FeTiO<sub>3</sub> [R-3, rhombohedral], nonmagnetic calculation by r2SCAN+U -> volumetric mass density 5.17 g cm⁻³ [measured: FeTiO3 (ilmenite, R-3): density = 4.75 g/cm³]
Ca(HF<sub>2</sub>)<sub>2</sub> [Fddd, orthorhombic] by PBE -> volumetric mass density 2.52 g cm⁻³, decomposition energy (negative if stable) -73 meV per atom, crystal binding energy relative to isolated atoms 4.20 eV atom⁻¹ [measured: Ca(HF2)2 (phase not stated): density = 2.613 g/cm³]
LaPt<sub>2</sub>Al<sub>3</sub> [P6/mmm, hexagonal] by PBE -> volumetric mass density 8.96 g cm⁻³, decomposition energy (negative if stable) 62 meV per atom, crystal binding energy relative to isolated atoms 5.24 eV atom⁻¹, electronic density of states at the Fermi level N(E<sub>F</sub>) 0.55 per eV per atom
SrEuU<sub>2</sub>O<sub>8</sub> [R-3m, rhombohedral] by r²SCAN -> volumetric mass density 8.65 g cm⁻³, decomposition energy (negative if stable) 7 meV per atom, crystal binding energy relative to isolated atoms 6.63 eV atom⁻¹, electronic density of states at the Fermi level N(E<sub>F</sub>) 0.58 per eV per atom